Simulation summary

| Formula | System | Functional | Remark | Line energy of a shear domain wall in the Frenkel-Kontorova model [eV/nm] | FK-model line energy of a tensile stacking boundary [eV/nm] | Tensile domain wall width (Frenkel-Kontorova model) [nm] |
|---|---|---|---|---|---|---|
| AbBcA BaCcB to AbBcA CbAaC sliding transition in a bilayer of α-In<sub>2</sub>Se<sub>3</sub>-type In<sub>2</sub>S<sub>3</sub> with the fourfold sides outward | at -2% biaxial strain, sites lettered from the bottom, anions in capitals | r²SCAN+rVV10 | not checked against measurements; a layer's own planes slip at some shifts, so it may keep its form only by symmetry | 0.690 | 1.300 | 7.01 |
| bilayer of H-WSTe (S-W-Te from the bottom) on H-WSTe (Te-W-S from the bottom) sliding from AbA BcB to AbA CaC stacking | sites lettered from the bottom, anions in capitals | r²SCAN+rVV10 | not checked against measurements | 0.981 | 1.527 | 6.42 |
| pair of identically oriented GaSe monolayers undergoing interlayer slip from AbbA BccB to AbbA CaaC stacking | under a vertical pressure of 4 GPa, sites lettered from the bottom, anions in capitals | rev-vdW-DF2 | not checked against measurements; sensitive to the choice of valence shells | 1.204 | 1.933 | 3.66 |
| a parallel bilayer of GaS sliding from AbbA BccB to AbbA CaaC stacking | at +4% biaxial strain, sites lettered from the bottom, anions in capitals | LDA | not checked against measurements | 0.766 | 1.183 | 5.66 |
| AbBcA BaCcB to AbBcA CbAaC sliding transition in a bilayer of α-In<sub>2</sub>Se<sub>3</sub>-type In<sub>2</sub>Te<sub>3</sub> with the fourfold sides outward | sites lettered from the bottom, anions in capitals | LDA | not checked against measurements; a layer's own planes slip at some shifts, so it may keep its form only by symmetry | 0.736 | 1.385 | 4.79 |
| bilayer of WSSe (Se-W-S from the bottom) over WSSe (S-W-Se from the bottom) along the sliding path from AbA BcB to AbA CaC | under a vertical pressure of 8 GPa, sites lettered from the bottom, anions in capitals | rev-vdW-DF2 | not checked against measurements; sensitive to the choice of valence shells | 1.882 | 2.962 | 3.34 |
| a bilayer of BiTeCl (Cl-Bi-Te from the bottom) on BiTeCl (Te-Bi-Cl from the bottom) sliding from AbC AcB to AbC BaC stacking | sites lettered from the bottom, anions in capitals | rev-vdW-DF2 | not checked against measurements; sensitive to the choice of valence shells | 0.555 | 0.905 | 4.28 |